* Cl_O in amorphous In-Ga-Zn-O (In:Ga:Zn = 1:2:1), charge +1, as a chloride ion, with Cl bonded to Ga at 2.38 Å, Zn at 2.46 Å: r2SCAN (remark: a learned potential made the glass) maximum harmonic wavenumber ν̃_max of the defect atoms, host held fixed 250 1/cm, Bader charge on that Cl atom -0.65 e